PBEsol gives Ga5Al2As4Sb3 [R3m] (biaxially strained by -1.5% in the (10-10) plane, cell otherwise fixed) a ΔE vs. the undeformed cell of 5.272 meV atom⁻¹ and a mean in-plane stress σ_∥ (positive = tensile) of -2.334 GPa.
PET-MAD-S 1.6 (machine-learned potential) gives ZnMoN2 [P6_3mc] (biaxial ε_∥ = +2%, (10-10) plane) a ΔE vs. the undeformed cell of 14.46 meV atom⁻¹ and a mean in-plane stress σ_∥ (positive = tensile) of 10.88 GPa.
WC gives TiAuIn [F-43m] (biaxial ε_∥ = +1%, (001) plane) a ΔE vs. the undeformed cell of 1.800 meV atom⁻¹ and a mean in-plane stress σ_∥ (positive = tensile) of 1.395 GPa.
MACE-MPA-0+D3(BJ) (machine-learned potential) gives Sb4Se3 [R-3m] (+2% strain along the [1-100] axis, no transverse cell relaxation) a ΔE vs. the undeformed cell of 2.550 meV atom⁻¹ and a σ (uniaxial, tension positive) of 1.475 GPa.
PBEsol predicts that chalcopyrite silver thiogallate (+1.5% strain along the [001] axis, no transverse cell relaxation) has a ΔE vs. the undeformed cell of 1.245 meV atom⁻¹ and a σ (uniaxial, tension positive) of 1.261 GPa.
PET-OMat-S (machine-learned potential) gives Al2PAs [R-3m] (biaxial ε_∥ = +0.8%, (0001) plane) a ΔE vs. the undeformed cell of 1.100 meV atom⁻¹ and a mean in-plane stress σ_∥ (positive = tensile) of 1.250 GPa.
r2SCAN gives theta-aluminum oxide (ε_[100] = +1.6%, uniaxial) a ΔE vs. the undeformed cell of 1.500 meV atom⁻¹ and a σ (uniaxial, tension positive) of 3.477 GPa.
LDA gives hafnium silicate (HfSiO4) [I4_1/amd] (biaxial ε_∥ = -2%, (110) plane) a ΔE vs. the undeformed cell of 10.09 meV atom⁻¹ and a mean in-plane stress σ_∥ (positive = tensile) of -7.441 GPa.
Stillinger-Weber (force field) predicts that Zn3S2Se [I-4m2] (-1.5% biaxial strain in the (100) plane, other dimensions held) has a ΔE vs. the undeformed cell of 5.887 meV atom⁻¹ and a mean in-plane stress σ_∥ (positive = tensile) of -3.177 GPa.
PET-OMAD-S (machine-learned potential) predicts that γ-silicon nitride [Fd-3m] (+2.4% strain along the [001] axis, no transverse cell relaxation) has a ΔE vs. the undeformed cell of 7.590 meV atom⁻¹ and a σ (uniaxial, tension positive) of 11.83 GPa.
PBEsol predicts that PdSeO4 [C2/c] (+3.6% uniaxial strain along [100], other dimensions held) has a ΔE vs. the undeformed cell of 3.596 meV atom⁻¹ and a σ (uniaxial, tension positive) of 2.024 GPa.
PBEsol predicts that Zn3WN4 [I-42m] (-3% biaxial strain in the (100) plane, other dimensions held) (remark: doubtful: two programs disagree under PBEsol) has a ΔE vs. the undeformed cell of 28.58 meV atom⁻¹.
r2SCAN predicts that chalcopyrite silver aluminum telluride (biaxially strained by +1.6% in the (110) plane, cell otherwise fixed) has a ΔE vs. the undeformed cell of 5.078 meV atom⁻¹ and a mean in-plane stress σ_∥ (positive = tensile) of 1.598 GPa.
HSE06+D3(BJ) gives TiMoS2Te2 [P3m1] (+1.5% [11-20]/[0001] shear strain) a ΔE vs. the undeformed cell of 0.285 meV atom⁻¹ and a tangential stress of 0.289 GPa.
HSE12s gives Sr3PdAs4 [Immm] (biaxial ε_∥ = +1.2%, (001) plane) a ΔE vs. the undeformed cell of 2.367 meV atom⁻¹ and a mean in-plane stress σ_∥ (positive = tensile) of 1.146 GPa.
PET-OMat-S (machine-learned potential) predicts that Ba2Te2SeS [P1] (+2.4% biaxial strain in the (001) plane, other dimensions held) has a ΔE vs. the undeformed cell of 7.418 meV atom⁻¹ and a mean in-plane stress σ_∥ (positive = tensile) of 1.214 GPa.